Simulation summary

1. CuGaSnSe4 (I-4), -1% biaxial strain in the (001) plane: PET-OMat-S (machine-learned potential) elastic strain energy 0.758 meV per atom, average of the two in-plane principal stresses (tension taken as positive) -0.479 GPa
2. TaAs2 (C2/m), biaxially strained by +2% in the (001) plane, cell otherwise fixed: DFT-PBEsol elastic strain energy 15.04 meV per atom, average of the two in-plane principal stresses (tension taken as positive) 6.541 GPa